| Crystal | Symmetry | Theory | Remark | Electron thermal conductivity k_e at 300 K (WF law) [W m-1 K-1] | B/G ratio | Longitudinal speed of sound [km s⁻¹] | Shear-wave speed c_s [km s⁻¹] | Debye-averaged speed of sound [km s⁻¹] | θ_D [K] | Minimum lattice thermal conductivity [W m-1 K-1] |
|---|---|---|---|---|---|---|---|---|---|---|
| orthorhombic CNbV2 | Cmcm, no. 63 | r2SCAN | metallic, and in good metals electrons carry most of the heat | 45 | 1.68 | 7.97 | 4.59 | 5.10 | 666 | 1.8 |